Calculated properties

According to r2SCAN meta-GGA, orthorhombic K2SO4 has a ρ of 2.69 g/cm^3, an energy above the convex hull of competing phases of -201 meV per atom and a cohesive energy (E_coh) of 4.34 eV atom⁻¹. Measurements on it find a density of 2.66 g/cm³ (arcanite).
According to r2SCAN meta-GGA, Ca2PbN2 (P42/mbc) has a ρ of 5.87 g/cm^3, an energy above the convex hull of competing phases of 87 meV per atom, a cohesive energy (E_coh) of 3.94 eV atom⁻¹ and a DOS at EF of 0.06 per eV per atom.
At the r2SCAN meta-GGA level, filled beta-Mn-type Mo3Re2C shows a ρ of 13.59 g/cm^3, an energy above the convex hull of competing phases of 82 meV per atom, a cohesive energy (E_coh) of 6.59 eV atom⁻¹ and a DOS at EF of 0.80 per eV per atom.
According to r2SCAN0, Ag8Bi7RuF32 (I4/mmm) has a ρ of 7.08 g/cm^3 and an energy above the convex hull of competing phases of 37 meV per atom.
According to DFT-LDA, Sc2CoCuSn2 (Pmc21) has a ρ of 7.23 g/cm^3, an energy above the convex hull of competing phases of 45 meV per atom and a DOS at EF of 0.56 per eV per atom.
At the r2SCAN meta-GGA level, SrNiSn2 (Cmcm) shows a ρ of 6.54 g/cm^3, an energy above the convex hull of competing phases of -8 meV per atom, a cohesive energy (E_coh) of 3.76 eV atom⁻¹ and a DOS at EF of 0.49 per eV per atom.
At the r2SCAN meta-GGA level, Ca3GaAs3 (Pnma) shows a ρ of 4.01 g/cm^3, an energy above the convex hull of competing phases of -22 meV per atom and a cohesive energy (E_coh) of 3.73 eV atom⁻¹. In the lab, Ca3GaAs3 (Pnma) shows a density of 4.02 g/cm³ (orthorhombic, calculated from X-ray cell).
According to r2SCAN meta-GGA, SnNbO4 (Cm) has a ρ of 5.76 g/cm^3, an energy above the convex hull of competing phases of 103 meV per atom and a cohesive energy (E_coh) of 5.81 eV atom⁻¹.
According to r2SCAN+rVV10, TlSe-type In0.5Ga0.5Te has a ρ of 6.12 g/cm^3, a cohesive energy (E_coh) of 3.02 eV atom⁻¹ and a DOS at EF of 0.049 per eV per atom.
At the GGA-PBEsol level, ScTi9N9 (P-1) shows a ρ of 5.30 g/cm^3, an energy above the convex hull of competing phases of 18 meV per atom and a DOS at EF of 0.39 per eV per atom.
At the r2SCAN meta-GGA level, Ta3Al2N (P4_132) shows a ρ of 11.81 g/cm^3, an energy above the convex hull of competing phases of 2 meV per atom, a cohesive energy (E_coh) of 6.70 eV atom⁻¹ and a DOS at EF of 0.26 per eV per atom.
According to r2SCAN meta-GGA, AgSbSe (Pnma) has a ρ of 5.79 g/cm^3, an energy above the convex hull of competing phases of 28 meV per atom and a cohesive energy (E_coh) of 2.78 eV atom⁻¹.